First-principles data

According to HSE, triclinic Zn<sub>2</sub>Hg<sub>3</sub>Mg<sub>2</sub>SbTe<sub>6</sub> in P1, no. 1 (distant pair) (remark: doubtful: it includes the strain energy of another functional's geometry) has an energy of the pair relative to the two isolated defects of 0.376 eV. At the HSE level, monoclinic Sn<sub>5</sub>AlGe<sub>8</sub>Te<sub>14</sub> in Cm, no. 8 (intermediate pair) (remark: doubtful: it includes the strain energy of another functional's geometry) shows an energy of the pair relative to the two isolated defects of -0.174 eV. According to r2SCAN+D3(BJ), monoclinic Zn<sub>4</sub>Cd<sub>2</sub>Mg<sub>2</sub>AsTe<sub>7</sub> in Cm, no. 8 (distant pair) (remark: doubtful: it includes the strain energy of another functional's geometry) has an energy of the pair relative to the two isolated defects of -0.037 eV. According to r2SCAN+rVV10, monoclinic Pb<sub>4</sub>Cd<sub>4</sub>KCs<sub>7</sub> in Cm, no. 8 (close dopant pair) has an energy of the pair relative to the two isolated defects of 0.062 eV.